Computed values

We ran HSE06 on orthorhombic HgSr2As2 in Cmc21, No. 36 and found that its calculated band gap Eg is 0.70 eV. We ran HSE06 on monoclinic praseodymium calcium oxyborate (Ca4PrO(BO3)3) in Cm, No. 8 (remark: 4f levels left out) and found that its calculated band gap Eg is 6.08 eV. We ran HSE06 on Ca2ThNpN4 in P2/m and found that its calculated band gap Eg is 1.17 eV. We ran r2SCAN+U on monoclinic URa2F8 in C2/m, No. 12 and found that its calculated band gap Eg is 2.08 eV. We ran r2SCAN on orthorhombic NbNa3S4 in Fdd2, No. 43 and found that its calculated band gap Eg is 2.57 eV. We ran HSE06 on monoclinic TlNaRbSe2 in C2/m, No. 12 and found that its calculated band gap Eg is 0.00 eV. When K4AgMg3F12 in Im-3m is calculated with HSE06, the calculated band gap Eg is 2.54 eV. When tetragonal Ni2CaSb2 in P4/nmm, No. 129 is calculated with r2SCAN, the calculated band gap Eg is 0.00 eV. When monoclinic CaSrBa2S4 in P2/m, No. 10 is calculated with HSE06, the calculated band gap Eg is 3.09 eV. We ran r2SCAN+rVV10 on monoclinic IrBa2S in P21/m, No. 11 and found that its calculated band gap Eg is 0.00 eV. We ran HSE06 on rhombohedral RhLaSr3O6 in R-3c, No. 167 and found that its calculated band gap Eg is 3.75 eV. When cubic YCa6S8 in Fm-3m, No. 225 is calculated with r2SCAN, the calculated band gap Eg is 0.00 eV. When hexagonal TiBaGe3O9 in P-6c2, No. 188 is calculated with HSE06, the calculated band gap Eg is 5.02 eV. We ran HSE06 on monoclinic GaCuOS in P21/c, No. 14 and found that its calculated band gap Eg is 1.34 eV. When triclinic C18H20N2S2 in P-1, No. 2 is calculated with HSE06, the calculated band gap Eg is 3.55 eV. We ran HSE06 on ZnTiN2 in I-42d and found that its calculated band gap Eg is 2.74 eV.